| Compound | Space group | Case | Method | Remark | Adsorption height of N relative to the highest film atom [Å] | Shortest N–Al adsorbate–substrate distance [Å] |
|---|---|---|---|---|---|---|
| CuAl2 | I4/mcm | free-standing 1.1 nm thick (100) film, 11 atomic layers, both faces Al-terminated and cut 1.09 Å above the next Al layer, with 3.5 N atoms/nm² adsorbed in an ordered layer on the top face | DFT-r2SCAN | partly reconstructed from the ideal cut | 0.12 | 1.90 |